When Ba₄CuRe₂O₁₂ in #12 is calculated with r2SCAN+U, the n(O 2p) per atom summed over filled states is 5.0 and the O 2p-band center vs. VBM (occupied states) is -2.29 eV.

We ran DFT (r2SCAN) on Sc₅Co₂PdIn₂ in #127 and found that its n(Sc 3d) per atom summed over filled states is 1.9, its centroid of the occupied Sc 3d PDOS (E_F = 0) is -1.87 eV, its n(Co 3d) per atom summed over filled states is 8.0, its centroid of the occupied Co 3d PDOS (E_F = 0) is -1.82 eV, its n(Pd 4d) per atom summed over filled states is 9.3 and its centroid of the occupied Pd 4d PDOS (E_F = 0) is -3.69 eV.

We ran DFT (r2SCAN) on In3GaO6 in Ia-3 and found that its n(Ga 4p) per atom summed over filled states is 0.8, its Ga 4p-band center vs. VBM (occupied states) is -3.12 eV, its n(O 2p) per atom summed over filled states is 4.9 and its O 2p-band center vs. VBM (occupied states) is -2.07 eV.

We ran DFT (r2SCAN) on KMg4(PO4)3 in Pnnm and found that its n(K 3p) per atom summed over filled states is 6.0, its K 3p-band center vs. VBM (occupied states) is -10.91 eV, its n(P 3p) per atom summed over filled states is 1.0, its P 3p-band center vs. VBM (occupied states) is -4.86 eV, its n(O 2p) per atom summed over filled states is 5.2 and its O 2p-band center vs. VBM (occupied states) is -2.58 eV.

When Nb2Ga3Al3 in P-4m2 is calculated with DFT (r2SCAN), the n(Nb 4d) per atom summed over filled states is 4.7, the centroid of the occupied Nb 4d PDOS (E_F = 0) is -2.47 eV, the n(Ga 4s) per atom summed over filled states is 0.9, the centroid of the occupied Ga 4s PDOS (E_F = 0) is -7.32 eV, the n(Ga 4p) per atom summed over filled states is 2.2 and the centroid of the occupied Ga 4p PDOS (E_F = 0) is -4.08 eV.

When AgMn₄O₈ in #12 is calculated with r2SCAN+U, the n(Ag 4d) per atom summed over filled states is 9.8, the centroid of the occupied Ag 4d PDOS (E_F = 0) is -2.46 eV, the n(Mn 3d) per atom summed over filled states is 4.8, the centroid of the occupied Mn 3d PDOS (E_F = 0) is -5.13 eV, the n(O 2p) per atom summed over filled states is 4.9 and the centroid of the occupied O 2p PDOS (E_F = 0) is -4.51 eV.

We ran DFT (r2SCAN) on BaYB₁₂ in #225 and found that its n(Ba 5p) per atom summed over filled states is 5.9, its centroid of the occupied Ba 5p PDOS (E_F = 0) is -12.99 eV, its n(Y 4d) per atom summed over filled states is 1.6, its centroid of the occupied Y 4d PDOS (E_F = 0) is -4.12 eV, its n(B 2p) per atom summed over filled states is 2.5 and its centroid of the occupied B 2p PDOS (E_F = 0) is -5.49 eV.

We ran DFT (r2SCAN) on EuB₁₂H₁₂ in #159 and found that its n(H 1s) per atom summed over filled states is 0.9 and its H 1s-band center vs. VBM (occupied states) is -6.00 eV.

We ran DFT (r2SCAN) on Rh₅Zn₄Al in #123 and found that its n(Rh 4d) per atom summed over filled states is 8.7, its centroid of the occupied Rh 4d PDOS (E_F = 0) is -2.13 eV, its n(Zn 3d) per atom summed over filled states is 10, its centroid of the occupied Zn 3d PDOS (E_F = 0) is -6.74 eV, its n(Al 3p) per atom summed over filled states is 2.1 and its centroid of the occupied Al 3p PDOS (E_F = 0) is -3.98 eV.

We ran DFT (r2SCAN) on Y3Ni2In4 in P-6 and found that its n(In 5p) per atom summed over filled states is 2.3 and its centroid of the occupied In 5p PDOS (E_F = 0) is -2.58 eV.

When VRhH in #123 is calculated with DFT (r2SCAN), the n(V 3d) per atom summed over filled states is 3.9, the centroid of the occupied V 3d PDOS (E_F = 0) is -2.09 eV, the n(Rh 4d) per atom summed over filled states is 8.2, the centroid of the occupied Rh 4d PDOS (E_F = 0) is -3.19 eV, the n(H 1s) per atom summed over filled states is 1.1 and the centroid of the occupied H 1s PDOS (E_F = 0) is -8.20 eV.

We ran DFT (r2SCAN) on Hf₃Pt₂CuZn₃ in #189 and found that its n(Hf 5d) per atom summed over filled states is 3.3, its centroid of the occupied Hf 5d PDOS (E_F = 0) is -2.74 eV, its n(Pt 5d) per atom summed over filled states is 8.9, its centroid of the occupied Pt 5d PDOS (E_F = 0) is -4.34 eV, its n(Cu 3d) per atom summed over filled states is 9.7 and its centroid of the occupied Cu 3d PDOS (E_F = 0) is -3.34 eV.

We ran r2SCAN+rVV10 on C₂₄H₃₇AuCl₄O₁₀ in #2 and found that its n(O 2p) per atom summed over filled states is 4.5, its O 2p-band center vs. VBM (occupied states) is -5.19 eV, its n(Cl 3p) per atom summed over filled states is 5.4 and its Cl 3p-band center vs. VBM (occupied states) is -2.89 eV.

When GdPdTl in #189 is calculated with DFT (r2SCAN), the n(Tl 6s) per atom summed over filled states is 1.3, the centroid of the occupied Tl 6s PDOS (E_F = 0) is -7.00 eV, the n(Tl 6p) per atom summed over filled states is 2.1 and the centroid of the occupied Tl 6p PDOS (E_F = 0) is -2.27 eV.

We ran DFT (r2SCAN) on IrZnSn in P4/nmm and found that its n(Sn 5p) per atom summed over filled states is 2.9 and its centroid of the occupied Sn 5p PDOS (E_F = 0) is -3.70 eV.

We ran DFT (r2SCAN) on BaMg₄In in #63 and found that its n(Ba 5p) per atom summed over filled states is 6.0, its centroid of the occupied Ba 5p PDOS (E_F = 0) is -13.75 eV, its n(In 5s) per atom summed over filled states is 1.7, its centroid of the occupied In 5s PDOS (E_F = 0) is -5.55 eV, its n(In 5p) per atom summed over filled states is 3.9 and its centroid of the occupied In 5p PDOS (E_F = 0) is -1.74 eV.

When K₂BiMoO₄(PO₄) in #73 is calculated with DFT (r2SCAN), the n(Mo 4d) per atom summed over filled states is 3.5, the Mo 4d-band center vs. VBM (occupied states) is -3.73 eV, the n(P 3p) per atom summed over filled states is 1.0, the P 3p-band center vs. VBM (occupied states) is -4.78 eV, the n(O 2p) per atom summed over filled states is 4.9 and the O 2p-band center vs. VBM (occupied states) is -2.29 eV.

When Ba(H₂PO₂)₂ in #68 is calculated with r2SCAN+rVV10, the n(O 2p) per atom summed over filled states is 5.1 and the O 2p-band center vs. VBM (occupied states) is -2.18 eV.

We ran DFT (r2SCAN) on Ca₂Co₂GaC in #71 and found that its n(Co 3d) per atom summed over filled states is 7.9, its centroid of the occupied Co 3d PDOS (E_F = 0) is -1.93 eV, its n(Ga 4s) per atom summed over filled states is 1.5, its centroid of the occupied Ga 4s PDOS (E_F = 0) is -6.61 eV, its n(Ga 4p) per atom summed over filled states is 2.8 and its centroid of the occupied Ga 4p PDOS (E_F = 0) is -2.28 eV.

When PdPt2Cu5 in I4/mmm is calculated with DFT (r2SCAN), the n(Pd 4d) per atom summed over filled states is 9.5, the centroid of the occupied Pd 4d PDOS (E_F = 0) is -2.74 eV, the n(Pt 5d) per atom summed over filled states is 9.2, the centroid of the occupied Pt 5d PDOS (E_F = 0) is -3.12 eV, the n(Cu 3d) per atom summed over filled states is 9.8 and the centroid of the occupied Cu 3d PDOS (E_F = 0) is -2.35 eV.

When C3H5N2O4PZn in P21/c is calculated with r2SCAN+rVV10, the n(Zn 3d) per atom summed over filled states is 9.9, the Zn 3d-band center vs. VBM (occupied states) is -4.31 eV, the n(C 2p) per atom summed over filled states is 2.7, the C 2p-band center vs. VBM (occupied states) is -4.74 eV, the n(P 3p) per atom summed over filled states is 1.1 and the P 3p-band center vs. VBM (occupied states) is -5.59 eV.

When Y₂Ni₃ZnGa₄ in #115 is calculated with DFT (r2SCAN), the n(Ga 4s) per atom summed over filled states is 1.2, the centroid of the occupied Ga 4s PDOS (E_F = 0) is -6.75 eV, the n(Ga 4p) per atom summed over filled states is 2.5 and the centroid of the occupied Ga 4p PDOS (E_F = 0) is -2.86 eV.

We ran r2SCAN+rVV10 on Rb₂Ag₂ZrTeS₃ in #1 and found that its n(Rb 4p) per atom summed over filled states is 6.0, its Rb 4p-band center vs. VBM (occupied states) is -10.98 eV, its n(Ag 4d) per atom summed over filled states is 9.8, its Ag 4d-band center vs. VBM (occupied states) is -3.59 eV, its n(Zr 4d) per atom summed over filled states is 2.9 and its n(Te 5s) per atom summed over filled states is 1.8.

When Sc₂Pd₃In in #164 is calculated with DFT (r2SCAN), the n(Sc 3d) per atom summed over filled states is 1.7, the centroid of the occupied Sc 3d PDOS (E_F = 0) is -2.51 eV, the n(Pd 4d) per atom summed over filled states is 9.3, the centroid of the occupied Pd 4d PDOS (E_F = 0) is -3.50 eV, the n(In 5s) per atom summed over filled states is 1.2 and the centroid of the occupied In 5s PDOS (E_F = 0) is -6.24 eV.

We ran r2SCAN+rVV10 on GeS2F12 in Pnnm and found that its n(F 2p) per atom summed over filled states is 5.3 and its F 2p-band center vs. VBM (occupied states) is -3.12 eV.

When LiUSb₂S₆ in #14 is calculated with r2SCAN+rVV10, the n(S 3p) per atom summed over filled states is 4.5 and the S 3p-band center vs. VBM (occupied states) is -2.21 eV.

When V₂O₅ in #62 is calculated with r2SCAN+rVV10, the n(V 3d) per atom summed over filled states is 2.9, the V 3d-band center vs. VBM (occupied states) is -3.04 eV, the n(O 2p) per atom summed over filled states is 4.7 and the O 2p-band center vs. VBM (occupied states) is -2.16 eV.

We ran DFT (r2SCAN) on LaAgAuAl2 in I-4m2 and found that its n(La 5d) per atom summed over filled states is 2.2, its centroid of the occupied La 5d PDOS (E_F = 0) is -1.96 eV, its n(La 4f) per atom summed over filled states is 0.1, its centroid of the occupied La 4f PDOS (E_F = 0) is -1.76 eV, its n(Ag 4d) per atom summed over filled states is 9.7 and its centroid of the occupied Ag 4d PDOS (E_F = 0) is -5.36 eV.

When CsTl₂LaI₆ in #146 is calculated with r2SCAN+rVV10, the n(Cs 5p) per atom summed over filled states is 6.0, the Cs 5p-band center vs. VBM (occupied states) is -7.73 eV, the n(Tl 6s) per atom summed over filled states is 2.0, the Tl 6s-band center vs. VBM (occupied states) is -3.92 eV, the n(Tl 6p) per atom summed over filled states is 1.0 and the n(La 5d) per atom summed over filled states is 1.7.

When Ba₂SnIr₃O₁₂ in #5 is calculated with DFT (r2SCAN), the n(Ir 5d) per atom summed over filled states is 6.2, the Ir 5d-band center vs. VBM (occupied states) is -4.58 eV, the n(O 2p) per atom summed over filled states is 4.9 and the O 2p-band center vs. VBM (occupied states) is -3.57 eV.

We ran DFT (r2SCAN) on SrMgAgSn₂ in #119 and found that its n(Ag 4d) per atom summed over filled states is 9.8, its centroid of the occupied Ag 4d PDOS (E_F = 0) is -5.04 eV, its n(Sn 5s) per atom summed over filled states is 1.6, its centroid of the occupied Sn 5s PDOS (E_F = 0) is -7.63 eV, its n(Sn 5p) per atom summed over filled states is 3.7 and its centroid of the occupied Sn 5p PDOS (E_F = 0) is -2.36 eV.

When NbO₂F in #2 is calculated with DFT (r2SCAN), the n(Nb 4d) per atom summed over filled states is 2.4, the Nb 4d-band center vs. VBM (occupied states) is -4.20 eV, the n(O 2p) per atom summed over filled states is 4.8, the O 2p-band center vs. VBM (occupied states) is -2.57 eV, the n(F 2p) per atom summed over filled states is 5.5 and the F 2p-band center vs. VBM (occupied states) is -4.90 eV.